{"formula": "vacant O site near the boundary between non-crystalline La2O3 and non-crystalline SiO2", "case": "d = 2.2 Å from interface 2 into a-La2O3, local coordination 4 × La", "xc": "r²SCAN", "remark": "one site in one model; the glass itself may hold the carrier; a nearby site is lower; a lower state of another sort isn't counted; the same calculation in HSE06 missed its lab check", "defect level (+1/0) above E_V of a-La2O3 [eV]": 3.17}
{"formula": "Sn/Ni(100), single adatom at a close-packed step", "xc": "transition-state theory on r2SCAN+rVV10 with RPBE's prefactor", "remark": "this method missed its lab check on barriers; the prefactor is assumed, and may be tenfold off", "exchange rate per path for step descent at 25 °C [s⁻¹]": 0.00023, "exchange rate per path for step descent at 100 °C [s⁻¹]": 0.36, "exchange rate per path for step descent at 250 °C [s⁻¹]": 1600, "exchange rate per path for step descent at 400 °C [s⁻¹]": 180000}
{"formula": "Ge4SeS3", "sg": "P-1", "case": "interstitial Mo, an ordered alloy", "xc": "DD-RSH-CAM", "remark": "a lower state may be missing; less sure for a partly filled d or f shell; a charge may not be stable; this method missed its lab check", "transition level ε(+3/+4) measured from the VBM [eV]": 0.07, "transition level ε(+3/+4) measured down from the CBM [eV]": 1.50, "transition level ε(-4/-2) measured from the VBM [eV]": 1.49, "transition level ε(-4/-2) measured down from the CBM [eV]": 0.08}
{"formula": "hafnium", "sg": "P6_3/mmc", "case": "Ge dissolved", "xc": "r²SCAN", "remark": "this method missed its lab check on differences between solutes", "Q_vac (equilibrium, from the most stable site) [eV]": 3.19}
{"formula": "the reaction Cu(dmap)* + H* → Cu* + Hdmap* on Al/Cu-terminated θ-CuAl2(101)", "case": "Hdmap: 1-dimethylamino-2-propanol, dmap: 1-dimethylamino-2-propoxide", "xc": "r2SCAN+rVV10//rev-vdW-DF2", "remark": "the same calculation in rev-vdW-DF2 missed its lab check; the surface itself rearranges; only an estimate, as no saddle converged", "barrier height from the separately adsorbed reactants [eV]": 1.69}
{"formula": "amorphous oxide with a metal composition of In:Ga:Zn = 1:3:2", "case": "O atom (bonded to 2 In and 1 Ga at 1.86 to 2.15 Å), quenched, defect-free, sample ID 8", "xc": "LAK on r2SCAN geometries", "remark": "such values missed their lab check; a learned potential made the glass", "¹⁷O quadrupolar coupling constant C_Q [MHz]": 4.38}
{"formula": "amorphous In-Ga oxide (In:Ga = 1:5)", "case": "O atom (bonded to 1 In and 2 Ga; 2.26 Å from the defect) at interstitial H (charge -1; as a hydroxyl; nearest metals Ga at 2.6 Å, Ga at 2.7 Å, Ga at 2.8 Å, Ga at 2.9 Å and Ga at 3.0 Å)", "xc": "LAK on r2SCAN geometries", "remark": "such values missed their lab check; a learned potential made the glass; metals trap two of the electrons, and in HSE06 such forms are almost never as stable as charge +1; includes a lasting rearrangement of the glass", "¹⁷O quadrupolar coupling constant C_Q [MHz]": 4.50}
{"formula": "α-cristobalite SiO2(101) at a hydroxyl coverage of 4.9 nm⁻² (one OH per silanol Si)", "case": "reaction O-SiHCl2* + NH3 → O-SiCl2(NH2)* + H2 (co-reactant's ligand exchange; following O-H* + SiHCl3 → O-SiHCl2* + HCl; the grafted Si is bonded to one O of the surface), calculated in a cell of 1.63 square nanometers", "xc": "transition-state theory on r2SCAN+rVV10", "remark": "this method missed its lab check on barriers", "log10 of the first-order rate constant in s⁻¹ for barrier crossing from the adsorbed state at 300 °C": 0.8, "log10 of the first-order rate constant in s⁻¹ for barrier crossing from the adsorbed state at 400 °C": 2.4}
{"formula": "the reaction HCOOH* → HCO* + OH* on Ru(0001) precovered with 2.9 PF3 per nm²", "case": "1.02 nm² cell", "xc": "r2SCAN+rVV10//rev-vdW-DF2", "remark": "the same calculation in rev-vdW-DF2 missed its lab check on clean surfaces' barriers; any barrier to entering the layer is left out", "saddle-point energy with respect to the gaseous reactant [eV]": -0.76}
{"formula": "hafnia", "sg": "Pca2_1", "case": "Co hopping between interstitial positions, path: the lowest for long-range travel along one line, charge 0", "xc": "r²SCAN", "remark": "the supercell may bias an open shell's anisotropy; not checked against measurements", "strain derivative of the migration barrier for biaxial strain in the (001) plane (tensile positive) [meV/%]": -116, "strain coefficient of the migration energy under uniaxial tension along [100] [meV/%]": -58}
{"formula": "polar orthorhombic (Pca21) HfO2 with La on 6.25% of the cation sites and Ta on 6.25% of the cation sites", "case": "+2% biaxial strain relative to the polar phase's (001) plane, lowest-energy orientation for this phase, one Hf28La2Ta2O64 SQS cell", "xc": "HSE06 on r2SCAN+rVV10 geometries", "remark": "not checked against measurements", "computed bandgap (counting any defect levels) [eV]": 5.34}
{"formula": "interstitial hydrogen in amorphous indium niobium oxide (In:Nb = 5:1)", "case": "site-averaged", "xc": "HISS", "remark": "a learned potential made the glass; not checked against measurements; only 4 of 12 sites gave a value; in r2SCAN it would probably ionise first at some sites", "minimum one-step migration barrier of H from a metal cation to a lattice oxygen, giving OH, in the -1 charge state [eV]": 1.09}